Simulation summary

compound; symmetry; case; theory; remark; result
a single Au adatom on bare α-Al2O3(0001); -; -; rev-vdW-DF2; the same calculation in r2SCAN+rVV10 missed its lab check on barriers; hopping barrier along the easiest diffusion direction 0.224 eV
4H-SiC; P63mc; vacancy of Si, 4H polytype, charge -1, spin 3/2, on the hexagonal site of Si, about C3v symmetry, nucleus: C with 3 Si at 1.83 Å, with the most spin, mean of 4 alike; DD-PBE0 on HSE06 geometries; -; "isotropic HFCC for ¹³C 41.9 MHz; b(¹³C) (where A∥ = a + 2b) 17.1 MHz; Voronoi atomic spin population ρ 0.588 electrons"
hexagonal boron nitride; -; interstitial Pt atom; DD-RSH-CAM; "a lower state may be missing; this method missed its lab check on levels"; emission bandwidth at 300 K for electron capture by a center of charge +1 0.57 eV
transfer of one H atom from adsorbed Cp to the Si-terminated NbSi2(10-12) surface to leave adsorbed cyclo[CCHCHCHCH]; -; -; harmonic transition-state theory on optB88-vdW//rev-vdW-DF2; the same calculation in rev-vdW-DF2 missed its lab check on barriers; "decadic logarithm of the forward rate coefficient in s⁻¹ at 200 °C 4.3; decadic logarithm of the forward rate coefficient in s⁻¹ at 300 °C 5.9; decadic logarithm of the forward rate coefficient in s⁻¹ at 400 °C 7.1"
polar orthorhombic (Pca21) Hf0.5Zr0.5O2; -; (111) film at 0% biaxial strain, one quasi-random Hf16Zr16O64 cell; r²SCAN+rVV10; not checked against measurements; "a-axis lattice parameter 5.249 Å; unit-cell parameter b 5.041 Å; c-axis lattice parameter 5.063 Å"
initially bare Cu(110), after adsorbing 11.2 O per nm²; -; removal of one surface atom as Cu(g), 0.72 nm² cell; rev-vdW-DF2//r²SCAN+rVV10; "not checked against measurements; a rebuilt layer, which a real surface needn't reach; an upper bound; r2SCAN+rVV10's magnetism here may be an artefact"; E_rem, lowest value among the sites found, any ligands sourced from the surface 4.23 eV
gas-phase dissociative ionization e⁻ + HNEtMe → NHEt⁺ (rearranged) + CH3 + 2 e⁻; -; parent molecule: ethylmethylamine; ωB97M-V//ωB97X-D3(BJ); -; 0 K thermochemical limit for the reaction 8.71 eV
an isolated pair of neutral Cl and Hf atoms; -; lowest electronic state found, classical scattering by the repulsive part of the potential, by centre-of-mass energy; scalar-relativistic Hartree-Fock; not checked against measurements; "σm at 100 eV 4.28 Å²; σm at 300 eV 2.58 Å²; σm at 1000 eV 1.34 Å²; σm at 3000 eV 0.693 Å²"